Compound, Space group, Method, CBM effective mass [m_0]
cubic perovskite BaSiO3, Pm-3m, WC, 0.23